Simulation summary

amorphous InGaZnO4, O atom (bonded to 1 In, 1 Ga and 2 Zn at 1.87 to 2.27 Å), defect-free, quenched sample 7 / LAK on r²SCAN geometries (remark: such values missed their lab check; a learned potential made the glass) / nuclear quadrupole coupling constant C_Q of ¹⁷O: 2.98 MHz